Simulation summary

According to r2SCAN, TiAl2BaO6 [C2/c] has a mean atoms-in-molecules (AIM) basin volume for Ba of 24.8 Å³, a mean atoms-in-molecules (AIM) basin volume for Al of 3.5 Å³, a mean atoms-in-molecules (AIM) basin volume for Ti of 8.5 Å³ and a mean atoms-in-molecules (AIM) basin volume for O of 16.6 Å³.

According to r2SCAN, IrRhLa2 [Amm2] has a DOS at the Fermi level (SOC included) of 0.27 per eV per atom and a cohesive energy per atom with spin-orbit coupling (SOC) of 5.58 eV atom⁻¹.

At the r²SCAN+rVV10 level, C18H12CuN6S4 [P-1] shows a K_0 of 15 GPa.

According to r²SCAN+rVV10, C4H8CuN4O8 [C2/c] has a mean atoms-in-molecules (AIM) basin volume for Cu of 9.6 Å³, a mean atoms-in-molecules (AIM) basin volume for C of 9.0 Å³, a mean atoms-in-molecules (AIM) basin volume for O of 15.2 Å³, a mean atoms-in-molecules (AIM) basin volume for N of 8.9 Å³ and a mean atoms-in-molecules (AIM) basin volume for H of 3.2 Å³.

At the r2SCAN level, CuPdEuP2 [I-4m2] shows a Eu magnetic moment of 6.72 Bohr magnetons and a Pd magnetic moment of -0.04 Bohr magnetons.

At the r²SCAN+rVV10 level, PrAuBi2 [P4/nmm] shows a width of the hyperbolic frequency range of 0.00 eV and an average interband ε₂ between 800 and 2500 nm of 30.

According to r2SCAN, NbLi5O5 [C2/m] has a K/G of 1.50, a speed of sound (longitudinal) of 7.92 km s⁻¹, a transverse elastic wave velocity v_t of 4.70 km s⁻¹, a Debye sound velocity v_D of 5.21 km s⁻¹, a Debye temperature (Θ_D) of 728 K and a κ_L,min of 2.1 W m-1 K-1.

According to r²SCAN+U, InCoF5 [C2/c] has an electron effective mass along a direction 4° from [001] of 0.51 mₑ, a conduction-band effective mass 4° off the bc-plane normal of 0.52 mₑ and an electron effective mass along the b axis of 0.55 mₑ.

At the r2SCAN level, AlZn2CuY4 [R-3m] shows a minimum yttrium–copper bond distance d_min of 2.97 Å, a minimum yttrium–zinc bond distance d_min of 3.02 Å and a minimum yttrium–aluminum bond distance d_min of 3.11 Å.

According to r²SCAN+rVV10, C30H2F20O4Pt [P-1] has a minimum hydrogen–carbon bond distance d_min of 1.08 Å, a minimum carbon–oxygen bond distance d_min of 1.28 Å, a minimum carbon–fluorine bond distance d_min of 1.32 Å, a C–C nearest-neighbor distance of 1.38 Å and a minimum platinum–oxygen bond distance d_min of 1.98 Å.

According to r2SCAN, yttrium borate (YBO3) [Cmcm] has a minimum boron–oxygen bond distance d_min of 1.36 Å and a minimum yttrium–oxygen bond distance d_min of 2.28 Å.

At the r2SCAN level, GaIr5Nb4 [Pmmm] shows a CIE 1976 lightness of 80, a CIE a* of -1, a CIELAB yellow-blue coordinate b* of -2 and a C*_ab of 3.

At the r2SCAN level, Sr10Si10O [Immm] shows an oxygen electric field gradient (V_zz) of -3.71 ×10²¹ V/m², an electric field gradient asymmetry η at the oxygen nucleus of 0.67, a magnitude of the O quadrupole coupling constant of 2.30 MHz and a position of the highest-frequency peak in the oxygen NQR spectrum of 0.641 MHz.

According to r2SCAN, YRuB [P-6m2] has an unscreened Drude plasma energy of 3.84 eV, a minimum Drude plasma frequency over polarization directions of 3.41 eV, a lowest-energy plasmon of 10.47 eV, a solar-weighted absorptance of an optically thick sample of 42 %, a daylight transmittance of a 10 nm film of 22 % and a width of the hyperbolic frequency range of 0.00 eV.

At the r2SCAN level, rubidium dysprosium sulfate (RbDy(SO4)2) [Pnna] shows a density of states effective mass for electrons of 4.2 mₑ, a N_c at 300 K of 2.2e+20 per cm³, an energy separation between the two lowest conduction bands of 0.00 eV, an effective mass of a hole (m*_h) of 3.5 mₑ, a valence band DOS mass of 5.6 mₑ and an effective density of states for holes at T = 300 K of 3.3e+20 per cm³.

At the r²SCAN shifted to the HSE06 gap + SOC level, IrAt3 [C2/m] shows a calculated absorption onset relative to the band gap of 0.24 eV, a direct absorption onset at α = 10 μm⁻¹ of 1.52 eV, a coefficient of direct absorption for 589 nm light of 31 per μm and an ideal PCE at 0.5 μm absorber thickness (direct transitions only) of 25.1 %.

At the r2SCAN level, Pd3Ga2Al8 [Cmmm] shows a DOS at the Fermi level of 0.20 per eV per atom.

According to r²SCAN+rVV10, C28H30MnN4O8 [P-1] has a formation energy relative to the convex hull of 147 meV atom⁻¹, a cohesive energy per atom of 5.00 eV atom⁻¹ and a D_calc of 1.55 g/cc.

At the r²SCAN+rVV10 level, Y5AsTe4 [I4/mmm] (remark: metallic, and in good metals electrons carry most of the heat) shows a K/G of 1.85, a speed of sound (longitudinal) of 4.36 km s⁻¹, a transverse elastic wave velocity v_t of 2.44 km s⁻¹, a Debye sound velocity v_D of 2.72 km s⁻¹, a Debye temperature (Θ_D) of 266 K and a κ_L,min of 0.56 W m-1 K-1.

At the r²SCAN+rVV10 level, FeAt2 [Ibam] shows a density of states effective mass for electrons of 6.0 mₑ, a N_c at 300 K of 3.7e+20 per cm³, an energy distance to the next-lowest conduction band with the same spin orientation of 0.03 eV, an effective mass of a hole (m*_h) of 11 mₑ, a valence band DOS mass of 12 mₑ and an effective density of states for holes at T = 300 K of 1e+21 per cm³.

At the r2SCAN level, Al3AuNb2 [P63/mmc] shows a modulus of rigidity of 106 GPa, a modulus of elasticity in tension of 262 GPa, a ν of 0.24, a D_calc of 8.03 g/cc, a bulk modulus of 166 GPa and a universal elastic anisotropy (A_U) of 0.02.

According to r²SCAN+rVV10, C13H14O3 [P-1] has an electron effective mass m* of 3.90 mₑ.

At the r²SCAN+rVV10 shifted to the HSE06 gap level, Sn4CaTe5 [Immm] shows a refractive index along the a axis at 589 nm of 3.76, a RI at 589 nm (along b) of 3.08 and a refractive index n_c at 589 nm of 4.13.

At the r²SCAN+U+rVV10 level, Co2YCsBr8 [C2/m] shows a cesium electric field gradient (V_zz) of -5.46 ×10²¹ V/m², an electric field gradient asymmetry η at the cesium nucleus of 0.99, a magnitude of the Cs quadrupole coupling constant of 0.453 MHz, a position of the highest-frequency peak in the cesium NQR spectrum of 0.087 MHz, an yttrium electric field gradient (V_zz) of -1.56 ×10²¹ V/m² and an electric field gradient asymmetry η at the yttrium nucleus of 0.00.